Within HSE06, a (100) slab of Ta5Co [C2/m, no. 12] (film 14.4 angstroms in thickness) (remark: doubtful: the cells may be in different spin or electronic states, so their differences needn't come from the stated change) is found to have a density of states within about 0.2 eV of the Fermi energy of 0.631 states/eV per atom.
A neutral missing Al atom (VAl) (site 2 of 3) in Ga3Al3As5Sb [Pm, no. 6] (24 atoms per supercell) was studied in r2SCAN, where its average nearest-neighbor outward relaxation at the defect site equals -0.199 Å and its maximum host-atom displacement Δr_max equals 0.354 Å.